First-principles data

* a free-standing (100) film of 6 cation layers cut from polar orthorhombic (Pca21) Hf0.5Zr0.5O2, polar axis c, Hf and Zr in alternate planes, with 1 × (3 O replaced by 2 N) on each face per 26 Å² cell: r²SCAN+rVV10 (remark: not checked against measurements) surface stress σs parallel to the 5.04 Å side of the cell (+ tensile, − compressive) -2.78 N/m, diagonal component of the surface stress tensor perpendicular to the 5.04 Å lattice vector (tension taken as positive) -1.66 N/m, magnitude of the surface shear stress along the 5.04 Å cell edge 4.73 N/m